Simulation summary

formula	case	functional	remark	maximum total electron-impact ionization cross section [Å²]	electron energy at the ionization cross section maximum [eV]
gaseous YH(NHMe)2	name: hydridobis(methylamido)yttrium	binary-encounter-Bethe (BEB) theory on Hartree-Fock orbitals with an ωB97M-V threshold	not checked against measurements; Hartree-Fock's electronic state may differ from DFT's	15.8	72
gaseous RhCp(C2H4)2	name: (cyclopentadienyl)bis(ethylene)rhodium	binary-encounter-Bethe (BEB) theory on Hartree-Fock orbitals with an ωB97M-V threshold	not checked against measurements; Hartree-Fock's electronic state may differ from DFT's	26.7	75
gaseous Si(OH)2	name: dihydroxosilicon	binary-encounter-Bethe (BEB) theory on Hartree-Fock orbitals with an ωB97M-V threshold	not checked against measurements	6.37	80
gaseous MoCl4(NEtMe)	name: tetrachloro(ethylmethylamido)molybdenum	binary-encounter-Bethe (BEB) theory on Hartree-Fock orbitals with an ωB97M-V threshold	not checked against measurements; its ionization threshold is unsure; Hartree-Fock's electronic state may differ from DFT's	25.7	74